Relaxed structures from a DFT study of interstitial Zn at the As core of the Lomer edge dislocation in GaAs (F-43m)

They can include metastable forms and reference structures, such as a clean host or a free molecule. Learned potentials proposed many of the starting structures, and made any amorphous part.

The defect in the dipole's cell (As280Ga280Zn, charge +2), relaxed in r2SCAN:
561
Lattice="19.9079 -20.1493 -2.0116 19.9108 20.1493 1.9971 0 0 16.0337" pbc="T T T"
Ga 19.949 -18.008 -0.007
As 22.043 -16.569 -0.008
As 18.073 -16.516 -0.008
Ga 20.432 -12.262 -0.008
Ga 24.432 -12.298 -0.009
Ga 16.539 -12.147 -0.006
Ga 12.628 -11.979 -0.005
As 26.516 -10.897 -0.01
As 18.529 -10.759 -0.007
As 22.452 -10.824 -0.009
As 10.615 -10.673 -0.004
As 14.636 -10.68 -0.006
Ga 8.633 -6.675 -0.003
Ga 12.593 -6.677 -0.005
Ga 16.482 -6.573 -0.006
Ga 20.258 -6.555 -0.009
Ga 24.385 -6.569 -0.008
Ga 28.617 -6.466 -0.012
Ga 32.621 -6.398 -0.012
As 10.615 -5.36 -0.004
As 6.729 -5.224 -0.003
As 14.499 -5.222 -0.005
As 18.337 -5.025 -0.008
As 22.26 -5.036 -0.008
As 26.395 -5.006 -0.01
As 34.711 -4.978 -0.012
As 30.567 -4.85 -0.011
Zn 24.272 -3.568 -0.008
Ga 9.393 -1.239 -0.004
Ga 11.826 -1.239 -0.004
Ga 5.551 -0.825 -0.002
Ga 15.659 -0.82 -0.007
Ga 1.542 -0.746 -0.001
Ga 19.655 -0.721 -0.008
Ga 37.328 -0.701 -0.014
Ga 23.692 -0.591 -0.009
Ga 27.827 -0.605 -0.01
Ga 33.241 -0.618 -0.012
As 19.555 -19.407 1.997
Ga 18.288 -15.101 1.997
Ga 22.255 -15.148 1.996
As 20.327 -13.678 1.997
As 24.346 -13.743 1.997
As 16.475 -13.522 1.998
Ga 18.515 -9.372 2
Ga 22.447 -9.391 1.996
Ga 26.513 -9.419 1.994
Ga 10.613 -9.332 2
Ga 14.619 -9.337 1.998
As 8.607 -8.016 2.001
As 12.621 -8.017 1.999
As 24.465 -7.952 2.022
As 16.573 -7.935 2
As 20.469 -7.91 2.014
As 28.527 -7.894 2.014
Ga 10.612 -4.03 2
Ga 6.844 -3.865 2.001
Ga 14.376 -3.866 2.002
Ga 18.135 -3.624 2.011
Ga 34.849 -3.526 1.994
Ga 30.581 -3.366 2.005
As 8.789 -2.512 2
As 12.435 -2.51 2.001
As 5.121 -2.215 2.003
As 16.096 -2.21 1.999
As 20.008 -2.123 2.001
As 24.063 -2.086 2.021
As 36.999 -2.119 1.991
As 28.269 -1.998 1.995
As 32.847 -2.024 1.993
Ga 8.179 1.905 2.002
Ga 13.042 1.911 1.999
Ga 4.052 2.093 2.004
Ga 17.167 2.107 2
Ga 21.177 2.179 2.001
Ga 25.121 2.23 1.997
Ga 35.923 2.204 1.991
Ga 28.793 2.688 1.996
Ga 32.26 2.681 1.993
As 10.616 3.104 2
As 6.239 3.465 2.002
As 14.987 3.469 1.999
As 19.084 3.594 1.999
As 23.064 3.65 1.997
As 26.772 3.94 1.995
As 34.282 3.93 1.992
As 30.528 4.279 1.993
Ga 8.612 7.704 2.001
Ga 12.647 7.71 2
Ga 16.717 7.865 1.999
Ga 20.706 7.905 1.997
Ga 24.598 8.014 1.995
Ga 28.511 8.173 1.994
As 10.626 9.233 2
As 14.637 9.261 1.999
As 18.692 9.337 1.998
As 22.612 9.398 1.996
As 26.505 9.473 1.995
Ga 24.647 13.585 1.995
Ga 16.781 13.675 1.999
Ga 20.781 13.672 1.997
As 18.831 15.121 1.998
As 22.79 15.111 1.996
Ga 22.057 -3.569 2.06
Ga 26.34 -3.533 2.062
Ga 19.949 -18.007 4.002
As 22.043 -16.568 4.001
As 18.073 -16.515 4.001
Ga 20.434 -12.258 4.002
Ga 24.431 -12.292 4
Ga 16.539 -12.146 4.002
Ga 12.629 -11.979 4.003
As 26.514 -10.891 4.004
As 18.529 -10.759 4.005
As 22.451 -10.819 4.005
As 10.615 -10.674 4.004
As 14.636 -10.68 4.003
Ga 8.632 -6.675 4.005
Ga 12.591 -6.677 4.004
Ga 16.485 -6.569 4.005
Ga 20.348 -6.473 4.012
Ga 24.373 -6.473 4.011
Ga 28.504 -6.384 4.012
Ga 32.606 -6.388 4
As 10.613 -5.36 4.004
As 6.728 -5.224 4.005
As 14.497 -5.225 4.005
As 18.342 -5.036 4.007
As 22.311 -5.032 4.018
As 26.367 -4.997 4.03
As 34.705 -4.979 3.998
As 30.546 -4.857 4.004
Ga 9.393 -1.239 4.004
Ga 11.826 -1.239 4.005
Ga 5.551 -0.825 4.007
Ga 15.66 -0.819 4.005
Ga 1.541 -0.746 4.008
Ga 19.658 -0.729 4.02
Ga 37.328 -0.701 3.996
Ga 27.83 -0.612 4.013
Ga 33.241 -0.618 4
As 7.747 0.528 4.006
As 13.472 0.531 4.003
As 3.676 0.693 4.008
As 17.536 0.702 4.004
As 21.55 0.764 4.005
As 25.626 0.829 3.995
As 35.432 0.815 3.995
As 31.772 1.342 3.997
As 29.285 1.351 3.999
Ga 10.621 4.627 4.005
Ga 6.403 4.903 4.007
Ga 14.832 4.91 4.004
Ga 18.881 5.018 4.005
Ga 22.849 5.067 4.004
Ga 26.68 5.314 4
Ga 34.371 5.304 3.996
Ga 30.527 5.58 3.998
As 8.584 6.208 4.006
As 12.654 6.21 4.005
As 16.794 6.414 4.004
As 20.812 6.481 4.002
As 24.666 6.636 3.999
As 28.518 6.839 3.998
As 32.537 6.837 3.996
Ga 10.647 10.727 4.008
Ga 14.659 10.747 4.005
Ga 18.696 10.782 4.003
Ga 22.616 10.791 4
Ga 26.517 10.818 3.999
As 16.686 12.218 4.004
As 24.566 12.218 3.999
As 12.646 12.266 4.007
As 20.675 12.25 4.001
Ga 22.984 16.522 4.001
Ga 19.02 16.551 4.002
As 21.096 18 4.001
Ga 23.694 -0.611 4.107
As 19.555 -19.407 6.006
Ga 18.288 -15.1 6.005
Ga 22.256 -15.146 6.005
As 20.327 -13.677 6.006
As 24.346 -13.74 6.005
As 16.475 -13.521 6.007
Ga 18.521 -9.365 6.007
Ga 22.448 -9.37 6.005
Ga 26.507 -9.397 6.004
Ga 10.613 -9.332 6.008
Ga 14.62 -9.336 6.007
As 8.607 -8.016 6.009
As 12.621 -8.017 6.008
As 16.573 -7.936 6.008
As 20.465 -7.902 6.007
As 24.463 -7.932 6.009
As 28.52 -7.88 6.008
Ga 10.612 -4.03 6.009
Ga 6.844 -3.865 6.009
Ga 14.377 -3.865 6.009
Ga 18.141 -3.621 6.011
Ga 22.105 -3.587 6.016
Ga 26.237 -3.506 6.015
Ga 34.843 -3.523 6.002
Ga 30.556 -3.358 6.007
As 8.789 -2.512 6.008
As 12.435 -2.511 6.009
As 5.12 -2.215 6.011
As 16.098 -2.211 6.007
As 20.031 -2.143 6.01
As 24.047 -2.125 6.017
As 36.997 -2.119 5.999
As 28.234 -2.019 6.008
As 32.839 -2.025 6.002
Ga 8.179 1.905 6.011
Ga 13.042 1.912 6.008
Ga 4.052 2.094 6.012
Ga 17.167 2.107 6.009
Ga 21.178 2.17 6.018
Ga 25.122 2.221 6.01
Ga 35.923 2.205 5.999
Ga 28.793 2.687 6.005
Ga 32.26 2.682 6.002
As 10.615 3.105 6.009
As 6.239 3.465 6.011
As 14.986 3.469 6.008
As 19.086 3.591 6.007
As 23.064 3.645 6.006
As 26.771 3.936 6.001
As 34.282 3.931 6
As 30.527 4.279 6.001
Ga 8.608 7.709 6.011
Ga 12.643 7.712 6.01
Ga 16.716 7.867 6.008
Ga 20.705 7.905 6.006
Ga 24.598 8.014 6.004
Ga 28.511 8.173 6.003
As 10.624 9.235 6.014
As 14.636 9.262 6.009
As 18.691 9.337 6.007
As 22.612 9.398 6.004
As 26.505 9.473 6.003
Ga 24.646 13.585 6.003
Ga 16.777 13.676 6.008
Ga 20.78 13.673 6.006
As 18.829 15.121 6.006
As 22.789 15.111 6.005
Ga 19.949 -18.007 8.009
As 22.043 -16.568 8.008
As 18.073 -16.515 8.009
Ga 20.435 -12.254 8.009
Ga 24.431 -12.287 8.007
Ga 16.54 -12.145 8.011
Ga 12.628 -11.979 8.012
As 26.513 -10.886 8.007
As 18.529 -10.757 8.01
As 22.451 -10.814 8.008
As 10.615 -10.674 8.012
As 14.636 -10.68 8.011
Ga 8.631 -6.675 8.014
Ga 12.591 -6.676 8.011
Ga 16.487 -6.567 8.011
Ga 20.354 -6.476 8.008
Ga 24.374 -6.463 8.007
Ga 28.482 -6.375 8.006
Ga 32.598 -6.382 8.005
As 10.613 -5.361 8.013
As 6.727 -5.224 8.014
As 14.497 -5.225 8.012
As 18.345 -5.038 8.009
As 22.308 -5.029 8.009
As 26.358 -4.975 8.007
As 34.702 -4.978 8.005
As 30.537 -4.856 8.006
Ga 9.394 -1.239 8.013
Ga 11.826 -1.238 8.013
Ga 5.551 -0.825 8.015
Ga 15.662 -0.818 8.01
Ga 1.541 -0.745 8.016
Ga 19.67 -0.729 8.009
Ga 23.711 -0.673 8.008
Ga 37.327 -0.7 8.003
Ga 27.82 -0.61 8.007
Ga 33.24 -0.617 8.005
As 7.746 0.528 8.015
As 13.473 0.531 8.011
As 3.676 0.693 8.017
As 17.541 0.699 8.009
As 21.57 0.752 8.009
As 25.618 0.822 8.008
As 35.432 0.815 8.003
As 29.284 1.348 8.006
As 31.771 1.342 8.005
Ga 10.62 4.629 8.013
Ga 6.402 4.906 8.015
Ga 14.831 4.912 8.011
Ga 18.881 5.018 8.01
Ga 22.849 5.066 8.009
Ga 26.678 5.311 8.007
Ga 34.371 5.304 8.004
Ga 30.527 5.58 8.005
As 8.583 6.21 8.015
As 12.653 6.211 8.013
As 16.793 6.414 8.011
As 20.811 6.481 8.01
As 24.666 6.635 8.007
As 28.516 6.837 8.006
As 32.536 6.837 8.005
Ga 10.631 10.741 8.016
Ga 14.654 10.751 8.013
Ga 18.695 10.782 8.011
Ga 22.615 10.792 8.008
Ga 26.516 10.818 8.007
As 16.684 12.218 8.012
As 24.566 12.218 8.007
As 12.64 12.269 8.015
As 20.674 12.25 8.01
Ga 22.984 16.522 8.009
Ga 19.018 16.551 8.011
As 21.095 18 8.009
As 19.555 -19.407 10.013
Ga 18.288 -15.1 10.013
Ga 22.256 -15.146 10.012
As 20.327 -13.677 10.012
As 24.346 -13.74 10.01
As 16.475 -13.522 10.015
Ga 18.521 -9.364 10.013
Ga 22.448 -9.37 10.01
Ga 26.507 -9.397 10.009
Ga 10.613 -9.332 10.016
Ga 14.62 -9.336 10.015
As 8.606 -8.016 10.018
As 12.621 -8.017 10.015
As 16.573 -7.936 10.014
As 20.465 -7.902 10.01
As 24.463 -7.932 10.006
As 28.52 -7.88 10.004
Ga 10.612 -4.03 10.016
Ga 6.844 -3.865 10.017
Ga 14.377 -3.865 10.015
Ga 18.141 -3.621 10.007
Ga 22.104 -3.587 10
Ga 26.237 -3.507 9.999
Ga 34.843 -3.523 10.008
Ga 30.555 -3.358 10.005
As 8.789 -2.512 10.016
As 12.435 -2.511 10.017
As 5.12 -2.215 10.019
As 16.098 -2.211 10.013
As 20.031 -2.143 10.008
As 24.047 -2.125 9.998
As 36.997 -2.119 10.007
As 28.234 -2.02 10.006
As 32.839 -2.025 10.008
Ga 8.179 1.906 10.018
Ga 13.041 1.912 10.014
Ga 4.052 2.094 10.02
Ga 17.167 2.107 10.01
Ga 21.178 2.17 10
Ga 25.123 2.221 10.006
Ga 35.923 2.205 10.006
Ga 28.793 2.687 10.007
Ga 32.26 2.682 10.008
As 10.615 3.105 10.017
As 6.238 3.466 10.019
As 14.986 3.468 10.015
As 19.086 3.591 10.012
As 23.064 3.645 10.012
As 26.771 3.936 10.012
As 34.282 3.931 10.009
As 30.527 4.279 10.01
Ga 8.606 7.713 10.018
Ga 12.641 7.715 10.017
Ga 16.715 7.867 10.015
Ga 20.705 7.905 10.013
Ga 24.598 8.014 10.011
Ga 28.51 8.173 10.01
As 10.622 9.238 10.017
As 14.635 9.263 10.016
As 18.691 9.338 10.015
As 22.612 9.398 10.012
As 26.505 9.473 10.011
Ga 24.646 13.586 10.012
Ga 16.775 13.678 10.016
Ga 20.779 13.673 10.014
As 18.828 15.121 10.014
As 22.788 15.111 10.013
Ga 23.693 -0.611 11.908
Ga 19.949 -18.007 12.018
As 22.043 -16.568 12.016
As 18.073 -16.516 12.017
Ga 20.434 -12.258 12.016
Ga 24.431 -12.292 12.014
Ga 16.539 -12.146 12.019
Ga 12.629 -11.979 12.02
As 26.515 -10.891 12.01
As 18.529 -10.759 12.015
As 22.451 -10.819 12.01
As 10.615 -10.673 12.021
As 14.636 -10.68 12.019
Ga 8.632 -6.675 12.022
Ga 12.591 -6.677 12.019
Ga 16.485 -6.569 12.016
Ga 20.347 -6.473 12.006
Ga 24.373 -6.473 12.003
Ga 28.503 -6.383 12.001
Ga 32.606 -6.388 12.01
As 10.613 -5.361 12.021
As 6.728 -5.224 12.022
As 14.497 -5.225 12.019
As 18.342 -5.036 12.011
As 22.312 -5.033 11.999
As 26.366 -4.996 11.985
As 34.705 -4.979 12.012
As 30.546 -4.857 12.007
Ga 9.393 -1.239 12.02
Ga 11.826 -1.239 12.02
Ga 5.551 -0.825 12.023
Ga 15.66 -0.819 12.015
Ga 1.541 -0.745 12.024
Ga 19.658 -0.729 11.999
Ga 37.328 -0.701 12.011
Ga 27.829 -0.612 12
Ga 33.241 -0.618 12.009
As 7.747 0.528 12.023
As 13.472 0.531 12.018
As 3.676 0.693 12.024
As 17.536 0.702 12.014
As 21.55 0.764 12.011
As 25.626 0.829 12.022
As 35.432 0.815 12.011
As 31.772 1.342 12.013
As 29.285 1.351 12.013
Ga 10.62 4.629 12.021
Ga 6.402 4.905 12.022
Ga 14.832 4.911 12.018
Ga 18.881 5.018 12.015
Ga 22.849 5.067 12.014
Ga 26.679 5.314 12.014
Ga 34.371 5.304 12.013
Ga 30.527 5.58 12.013
As 8.583 6.21 12.021
As 12.653 6.211 12.02
As 16.793 6.414 12.018
As 20.812 6.481 12.017
As 24.666 6.636 12.016
As 28.518 6.839 12.015
As 32.536 6.837 12.013
Ga 10.631 10.741 12.019
Ga 14.654 10.751 12.019
Ga 18.695 10.782 12.019
Ga 22.615 10.792 12.016
Ga 26.516 10.818 12.016
As 16.684 12.218 12.019
As 24.566 12.218 12.016
As 12.64 12.269 12.019
As 20.674 12.25 12.018
Ga 22.984 16.522 12.017
Ga 19.018 16.551 12.019
As 21.095 18 12.018
As 19.555 -19.407 14.022
Ga 18.287 -15.101 14.022
Ga 22.255 -15.148 14.021
As 20.326 -13.679 14.02
As 24.346 -13.743 14.018
As 16.475 -13.522 14.023
Ga 18.515 -9.373 14.02
Ga 22.448 -9.391 14.019
Ga 26.512 -9.419 14.019
Ga 10.613 -9.332 14.025
Ga 14.62 -9.337 14.023
As 8.607 -8.016 14.026
As 12.622 -8.016 14.024
As 24.465 -7.95 13.993
As 16.573 -7.935 14.021
As 20.469 -7.911 14.003
As 28.527 -7.895 13.998
Ga 10.612 -4.03 14.025
Ga 6.844 -3.865 14.026
Ga 14.375 -3.866 14.022
Ga 18.134 -3.624 14.008
Ga 22.058 -3.57 13.956
Ga 26.338 -3.53 13.952
Ga 34.849 -3.526 14.015
Ga 30.582 -3.368 14.006
As 8.789 -2.512 14.025
As 12.435 -2.511 14.025
As 5.121 -2.215 14.028
As 16.095 -2.21 14.021
As 20.009 -2.124 14.017
As 24.061 -2.084 13.995
As 36.999 -2.119 14.015
As 28.269 -1.998 14.018
As 32.847 -2.024 14.016
Ga 8.179 1.905 14.027
Ga 13.042 1.911 14.022
Ga 4.052 2.094 14.029
Ga 17.167 2.107 14.018
Ga 21.178 2.178 14.016
Ga 25.121 2.229 14.019
Ga 35.923 2.204 14.015
Ga 28.793 2.688 14.016
Ga 32.26 2.681 14.017
As 10.616 3.105 14.025
As 6.239 3.465 14.026
As 14.987 3.468 14.023
As 19.085 3.593 14.02
As 23.064 3.65 14.021
As 26.772 3.94 14.018
As 34.282 3.93 14.017
As 30.528 4.279 14.018
Ga 8.608 7.709 14.025
Ga 12.644 7.712 14.023
Ga 16.716 7.866 14.022
Ga 20.705 7.905 14.021
Ga 24.598 8.014 14.02
Ga 28.511 8.174 14.019
As 10.624 9.235 14.02
As 14.636 9.262 14.023
As 18.691 9.337 14.023
As 22.612 9.398 14.021
As 26.505 9.473 14.02
Ga 24.646 13.585 14.02
Ga 16.777 13.676 14.023
Ga 20.78 13.673 14.022
As 18.829 15.121 14.022
As 22.789 15.111 14.021
As 7.747 0.528 16.031
As 13.472 0.531 16.027
As 3.676 0.693 16.033
As 17.533 0.703 16.026
As 21.543 0.772 16.026
As 25.634 0.838 16.025
As 35.432 0.815 16.019
As 31.772 1.341 16.022
As 29.285 1.354 16.023
Ga 10.622 4.627 16.029
Ga 6.403 4.903 16.031
Ga 14.833 4.91 16.027
Ga 18.882 5.018 16.026
Ga 22.848 5.068 16.026
Ga 26.68 5.314 16.023
Ga 34.371 5.304 16.021
Ga 30.527 5.579 16.022
As 8.584 6.207 16.029
As 12.655 6.21 16.028
As 16.794 6.414 16.027
As 20.811 6.482 16.026
As 24.666 6.636 16.024
As 28.518 6.839 16.023
As 32.536 6.836 16.021
Ga 10.647 10.726 16.026
Ga 14.659 10.747 16.028
Ga 18.697 10.781 16.027
Ga 22.616 10.791 16.025
Ga 26.516 10.818 16.024
As 16.687 12.217 16.028
As 24.566 12.218 16.024
As 12.646 12.266 16.026
As 20.675 12.25 16.026
Ga 22.984 16.522 16.026
Ga 19.02 16.551 16.027
As 21.096 18 16.026
